First-principles data

- Ti8Ge2Sb [C2/m]: r2SCAN resistivity times mean free path along worst axis 37.0 ×10⁻¹⁶ Ω m²
- MoV₂NbTe₈ [#25]: r2SCAN+rVV10 formation energy -0.4 eV/atom